DFT results

* wurtzite GaN in P6_3mc, indium–vacancy complex (In_Ga–Va_Ga), charge 0, spin 3/2, about Cs symmetry, nucleus: Ga with 4 N at 1.93 to 1.94 Å, 1.94 Å from the atom with the most spin: DD-PBE0 on HSE06 geometries CQ(⁶⁹Ga) 9.04 MHz, spin density integrated over the atom's Voronoi cell -0.002 electrons